- amorphous form of InGaZnO4, O atom (bonded to 1 In, 1 Ga and 1 Zn; 3.51 Å from the defect) at an O vacancy (charge 0; the missing O was bonded to 3 In and 1 Zn; nearest metals In at 1.5 Å, In at 2.0 Å, In at 2.4 Å, Zn at 2.5 Å and Zn at 3.1 Å): DFT-r2SCAN (remark: such values missed their lab check; a learned potential made the glass) NQCC C_Q for ¹⁷O -3.75 MHz, electric-field-gradient (EFG) asymmetry η 0.52